First-principles data

1. MgNi15Al4 (space group P4/mmm, no. 123): r2SCAN ⟨V_Bader⟩(Mg) 4.7 Å3, ⟨V_Bader⟩(Ni) 13.2 Å3, ⟨V_Bader⟩(Al) 5.0 Å3
2. Y3RuIr2 (space group P-3m1): r2SCAN mean imaginary dielectric constant ε₂ due to interband transitions at wavelengths of 800 to 2500 nm 36
3. Na4Ho3YSe8 (space group R-3m, no. 166): HSE06 (remark: 4f levels left out) computed energy gap 2.64 eV
4. Rb2SiS3 (space group C2/m): GW (G0W0 from r²SCAN) computed minimum direct band gap 5.23 eV, renormalisation factor Z at the valence-band maximum 0.79, quasiparticle weight at the conduction band minimum 0.82, computed energy gap including spin-orbit interaction 5.14 eV, computed smallest direct gap including spin–orbit coupling (SOC) 5.23 eV
5. Pd5InBi (space group P4/mmm): r2SCAN mean Bader charge on palladium atoms -0.27 e, mean Bader charge on indium atoms 0.85 e, mean Bader charge on bismuth atoms 0.51 e
6. PdZrTe3 (space group P21/m, no. 11): r²SCAN+rVV10 EFG tensor eigenvalue Vzz for Pd 3.66 ×10²¹ V/m², Pd quadrupolar asymmetry parameter ηQ 0.50, magnitude of the Pd quadrupole coupling constant 58.4 MHz, highest zero-field quadrupole resonance frequency of the Pd nuclei 16.8 MHz, EFG tensor eigenvalue Vzz for Zr -1.35 ×10²¹ V/m², Zr quadrupolar asymmetry parameter ηQ 0.58
7. Ba3PuSe7 (space group Imm2, no. 44): HSE06 computed energy gap 1.14 eV
8. Ni4Sb3Se5 (space group R3): r2SCAN ħω_p 2.85 eV, Fermi-surface rms average of vF 3.44 ×10⁵ m/s, resistivity–mean free path product (ρλ) 22.1 ×10⁻¹⁶ Ω m², ħω_p,min 2.66 eV, maximum plasma energy ħω_p 3.21 eV, product of resistivity and electron mean free path along the most favourable axis 17.6 ×10⁻¹⁶ Ω m²
9. Pd6Pt3Al (space group P21/m, no. 11): r2SCAN electronic density of states at the Fermi level N(EF) 1.07 per eV per atom
10. C5H5ClCuN3O2 (space group P21/c, no. 14): r²SCAN+rVV10 elastic stiffness C46 -2.4 GPa
11. YNi7O12 (space group Im-3, no. 204): r²SCAN+U computed band gap in the semiconducting spin channel 1.99 eV
12. Mg2In2S5 (space group P-3m1): r²SCAN+rVV10 shifted to the HSE06 gap computed E_onset − Eg 0.33 eV, optical absorption edge at 10 μm⁻¹ (direct transitions only) 3.71 eV, absorption coefficient at 589 nm from direct transitions 0.00 per μm, ideal solar cell efficiency for a 0.5 μm thick absorber with direct absorption only 13.4 %
13. Zr2Pt2Ag (space group P4/mbm): r2SCAN reflectance at 450 nm 45 %, reflectance at 550 nm 47 %, reflectance at 633 nm 49 %, reflectance at 650 nm 49 %
14. C8H20BiCuI5N (space group P-1, no. 2): r²SCAN+rVV10 ⟨V_Bader⟩(N) 7.2 Å3, ⟨V_Bader⟩(H) 6.3 Å3, ⟨V_Bader⟩(Bi) 24.9 Å3, ⟨V_Bader⟩(Cu) 16.0 Å3, ⟨V_Bader⟩(C) 8.8 Å3, ⟨V_Bader⟩(I) 48.0 Å3
15. TiVC (space group Pnma, no. 62): r2SCAN 3d-projected local density of states at the Fermi level per eV per titanium atom 0.56, 3d-projected local density of states at the Fermi level per eV per vanadium atom 0.83, 2p-projected local density of states at the Fermi level per eV per carbon atom 0.060
16. Tl4TmY3S8 (space group R-3m, no. 166): r²SCAN+rVV10 (remark: 4f levels left out) distance to the convex hull 1 meV/atom, theoretical density 6.13 g cm⁻³, E_form (SOC) -1.705 eV atom⁻¹
17. MgTeO4 (space group P21/c): r2SCAN cell volume per atom 11.2 Å³/atom
18. Ti2Ru3Ga (space group P4/mmm): r2SCAN ρ × λ (worst axis) 15.0 ×10⁻¹⁶ Ω m²
19. YSc2Al2 (space group P4/mbm, no. 127): r2SCAN incompressibility 62 GPa
20. ZrTi4Cu (space group P4/mmm, no. 123): r2SCAN elastic stiffness C11 187 GPa, elastic stiffness C12 62.9 GPa, elastic stiffness C13 98.1 GPa, elastic stiffness C33 145 GPa, elastic stiffness C44 65.6 GPa, elastic stiffness C66 35.4 GPa
21. LaAcRh4 (space group F-43m, no. 216): r2SCAN mean Bader charge on lanthanum atoms 1.34 e, mean Bader charge on actinium atoms 1.48 e, mean Bader charge on rhodium atoms -0.71 e
22. Ir5In7 (space group I4mm, no. 107): r2SCAN ⟨V_Bader⟩(Ir) 21.7 Å3, ⟨V_Bader⟩(In) 18.7 Å3
23. C6H4CdN4S2 (space group P21/m, no. 11): r²SCAN+rVV10 mean Bader charge on cadmium atoms 1.26 e, mean Bader charge on carbon atoms 0.56 e, mean Bader charge on nitrogen atoms -1.37 e, mean Bader charge on hydrogen atoms 0.12 e, mean Bader charge on sulfur atoms 0.18 e
24. C15H12CdN4O4 (space group P-1): r²SCAN+rVV10 elastic stiffness C24 1.0 GPa, elastic stiffness C25 6.6 GPa, elastic stiffness C26 4.1 GPa, elastic stiffness C34 -4.7 GPa, elastic stiffness C35 4.7 GPa, elastic stiffness C36 5.3 GPa
25. La12Co5Sb (space group Immm, no. 71): r2SCAN 5d-projected local density of states at the Fermi level per eV per lanthanum atom 0.78, 4f-projected local density of states at the Fermi level per eV per lanthanum atom 0.070, 3d-projected local density of states at the Fermi level per eV per cobalt atom 0.40, 5s-projected local density of states at the Fermi level per eV per antimony atom 0.016, 5p-projected local density of states at the Fermi level per eV per antimony atom 0.15
26. orthorhombic NH4MnF3: r²SCAN+U EFG tensor eigenvalue Vzz for N -0.25 ×10²¹ V/m², N quadrupolar asymmetry parameter ηQ 0.91, magnitude of the N quadrupole coupling constant 0.121 MHz, highest zero-field quadrupole resonance frequency of the N nuclei 0.119 MHz, EFG tensor eigenvalue Vzz for Mn 1.48 ×10²¹ V/m², Mn quadrupolar asymmetry parameter ηQ 0.03
27. MgIr3In2 (space group P4/mmm, no. 123): r2SCAN real part of the dielectric function at 633 nm -1.9, ε″(633 nm) 18
28. Rh3Ir2Zn (space group P4/mmm): r2SCAN formation energy per atom -0.12 eV atom⁻¹
29. LaRhTe (space group P63/mmc, no. 194): r2SCAN CIE 1976 lightness 75, redness (a*) -5, CIE 1976 b* coordinate 3, chroma C* 6
30. NiPdF5 (space group P-1): HSE06 computed minimum direct band gap 2.89 eV
31. CaTa2N4 (space group Cmcm, no. 63): r2SCAN 5d orbital population per Ta atom (occupied states) 2.7, tantalum 5d band centre (filled states only, valence band top at zero) -3.92 eV, 2p orbital population per N atom (occupied states) 4.3, nitrogen 2p band centre (filled states only, valence band top at zero) -2.92 eV
32. Nb2WMn (space group P4/mmm, no. 123): r2SCAN electronic density of states at the Fermi level N(EF) 0.61 per eV per atom